First-principles data

the lead bromide PbBr₄ (space group C2/c, #15) (under an applied pressure of 8 GPa) was studied in QSGW, where its theoretical direct band gap equals 2.702 eV.